Computed values

r²SCAN run on Na2Mo2O7 (space group Cmce) finished: E_form = -2.21 eV atom⁻¹; vs experimental value: formation enthalpy -2245.1 kJ/mol (298 K)
r²SCAN run on In5Co2Zr2Sc2 (space group P2/m) finished: E_form = -0.43 eV atom⁻¹
r²SCAN run on SnCoTiLi (space group F-43m) finished: E_form = -0.38 eV atom⁻¹
r²SCAN run on InV2C (space group P6_3/mmc) finished: E_form = -0.44 eV atom⁻¹
r2SCAN+rVV10 run on HfCeF7 (space group P2_1) finished: E_form = -4.21 eV atom⁻¹
r2SCAN+rVV10 run on Al5Ni2Nd3 (space group P4/mbm) finished: E_form = -0.55 eV atom⁻¹
r²SCAN run on AlIn2P3 (space group Imm2) finished: E_form = -0.49 eV atom⁻¹
r²SCAN run on Na4SnS4 (space group P-421c) finished: E_form = -1.15 eV atom⁻¹
r²SCAN run on Sn2Ni2Ce (space group P4/nmm) finished: E_form = -0.54 eV atom⁻¹
r²SCAN run on Al3Co20B6 (space group Fm-3m) finished: E_form = -0.20 eV atom⁻¹
r²SCAN run on Al2SrSiO3N2 (space group P2_12_12_1) finished: E_form = -2.55 eV atom⁻¹
r²SCAN run on Co11Tc4Ge5 (space group R-3m) finished: E_form = 0.02 eV atom⁻¹
r²SCAN run on NiFe2 (space group Cmcm) finished: E_form = -0.04 eV atom⁻¹
r2SCAN+rVV10 run on MgHg3S4 (space group P-43m) finished: E_form = -0.55 eV atom⁻¹
r²SCAN run on Ba2CuS3 (space group Cmc21) finished: E_form = -1.62 eV atom⁻¹
r2SCAN+U run on FeCu5O8 (space group F-43m) finished: E_form = -0.80 eV atom⁻¹
r2SCAN+rVV10 run on SeOF9As (space group Pnma) finished: E_form = -1.80 eV atom⁻¹
r²SCAN run on AlMnFe2 (space group I4/mmm) finished: E_form = -0.10 eV atom⁻¹
r²SCAN run on rock-salt lanthanum phosphide (space group Fm-3m) finished: E_form = -1.82 eV atom⁻¹; vs experimental value: formation enthalpy -72.2 kcal/mol (NaCl type)
r²SCAN run on AlNiSi2 (space group Cmce), non-spin-polarized finished: E_form = -0.18 eV atom⁻¹
r²SCAN run on Na2P2S6 (space group P2_1/m) finished: E_form = -0.70 eV atom⁻¹
PBEsol run on spinel CuTi2S4 (space group Fd-3m) finished: E_form = -1.23 eV atom⁻¹
r²SCAN run on calcite-type aluminum orthoborate finished: E_form = -2.96 eV atom⁻¹
r2SCAN+U+rVV10 run on Fe9O10 (space group P-1) finished: E_form = -1.49 eV atom⁻¹
r²SCAN run on Sc2MnSe2S2 (space group Cm) finished: E_form = -1.76 eV atom⁻¹
r²SCAN run on Al4Ba (space group I4/mmm) finished: E_form = -0.28 eV atom⁻¹; vs experimental value: formation enthalpy -28 kcal/mol (298 K)
r²SCAN run on AlGeS (space group R-3m) finished: E_form = -0.67 eV atom⁻¹
r²SCAN run on tantalum monoxide (space group Pm-3m) finished: E_form = -2.16 eV atom⁻¹
r²SCAN run on Y4Co (space group Fdd2) finished: E_form = 0.02 eV atom⁻¹
r2SCAN+U run on LuMnO3 (space group Pnma) finished: E_form = -3.00 eV atom⁻¹
r²SCAN run on Ti4SiC2 (space group P6_3/mmc) finished: E_form = -0.79 eV atom⁻¹
r²SCAN run on CrB-type GaLa finished: E_form = -0.69 eV atom⁻¹